Calculated properties

According to DFT-PBEsol, K6OSeS [P3m1] (1 + 1 superlattice) has an average volume per atom of 27 Å^3/atom.

At the DFT-PBEsol level, PtAlIn [P4/mmm, No. 123] (superlattice, 2/2 stacking) shows a D(E) averaged from about 0.4 eV below to about 0.4 eV above EF of 0.379 states/eV per atom.

At the DFT-PBEsol level, NbWIr6 [P-3m1, No. 164] (superlattice, 2/2 stacking) shows a D(E) averaged from about 0.4 eV below to about 0.4 eV above EF of 0.477 states/eV per atom.

According to rev-vdW-DF2, a nanosheet of CaTlSCl (two monolayers in the same orientation, thallium above sulfur) (remark: doubtful) has an E_vac − E_CBM of 6.3 eV.

According to rMS-RPBEl, CoZnGe [Amm2, No. 38] (remark: doubtful: it includes the strain energy of another functional's geometry) has an enthalpy of formation of -0.1 eV/atom.

At the MACE-MPA-0+D3(BJ) (machine-learned potential) level, CdTiO3 [R3c] shows an enthalpy of formation of -2.4 eV/atom. When CdTiO3 (hexagonal, R-3) is measured, the formation enthalpy is -1186.6 kJ/mol (298 K).

At the optB88-vdW level, YLuAg2Te4 [P-3m1, No. 164] (superlattice, 1/1 stacking) shows a CBM effective mass of 0.54 m0.

According to DFT-r2SCAN, LaNiCuSi2 [P4/nmm, No. 129] has an enthalpy of formation of -0.7 eV/atom.